Calculated properties

formula; space group; case; method; remark; result
InTi₄NiSe₈; F4̄3m; on the lattice of InCr4NiSe8; LDA; -; "near-Fermi-level density of states (DOS, window half-width ≈ 0.4 eV) 0.666 states/eV per atom; spin polarisation in the vicinity of the Fermi level 12.62 %; largest atomic spin magnetic moment 0.288 μ_B"
Ba₃Ag₃Cd₂InGe₆; F222; +3.38% shear strain between [010] and [100]; TASK; -; near-Fermi-level density of states (DOS, window half-width ≈ 0.4 eV) 0.221 states/eV per atom
Ta₂Mo₂S₇Te; P3m1; +0.5% uniaxial strain along [1-100]; r2SCAN+D3(BJ); -; "near-Fermi-level density of states (DOS, window half-width ≈ 0.4 eV) 0.348 states/eV per atom; total energy per atom referenced to zero strain 0.251 meV/atom; σ_uniaxial (tensile > 0) 0.937 GPa"
Al6PSb5; Pmmm; at 3 GPa; PBEsol; -; near-Fermi-level density of states (DOS, window half-width ≈ 0.4 eV) 0.470 states/eV per atom
TiRuAs₂O₈; Amm2; -; r²SCAN; -; near-Fermi-level density of states (DOS, window half-width ≈ 0.4 eV) 0.328 states/eV per atom
V₂Ti₃Si₄; P2₁/c; -; r²SCAN; -; near-Fermi-level density of states (DOS, window half-width ≈ 0.4 eV) 0.470 states/eV per atom
Ta₃Nb₂Fe; Cmmm; spins alternating (110) planes; PBEsol; -; "near-Fermi-level density of states (DOS, window half-width ≈ 0.4 eV) 0.939 states/eV per atom; largest atomic spin magnetic moment 0.483 μ_B; total energy with respect to the ferromagnetically initialised solution -3.27 meV per Fe atom"
Cu₃AgO₄; Pmmm; -; PBEsol; doubtful: the average over energy may be far from the value at the Fermi level itself, and can even change the other way; near-Fermi-level density of states (DOS, window half-width ≈ 0.4 eV) 0.538 states/eV per atom
Au3AgIn3Sb2; C2221; -; HSE06; -; near-Fermi-level density of states (DOS, window half-width ≈ 0.4 eV) 0.300 states/eV per atom
TaMo₃O₈; R3̄; on the lattice of TaRu3O8; r²SCAN; -; "near-Fermi-level density of states (DOS, window half-width ≈ 0.4 eV) 0.228 states/eV per atom; spin polarisation in the vicinity of the Fermi level 93.08 %"
Zr₈V₃CrIr₄; Pm3̄m; -; r²SCAN; -; "near-Fermi-level density of states (DOS, window half-width ≈ 0.4 eV) 0.623 states/eV per atom; spin polarisation in the vicinity of the Fermi level -60.23 %; largest atomic spin magnetic moment 2.086 μ_B"
Mn₃Fe₂IrSi₆; C2/m; -; r²SCAN; -; "near-Fermi-level density of states (DOS, window half-width ≈ 0.4 eV) 0.582 states/eV per atom; G_H 110.9 GPa; modulus of elasticity (Hill average) 292.4 GPa; transverse elastic wave velocity in the polycrystal 3.692 km/s; Θ_D (elastic) 556.1 K"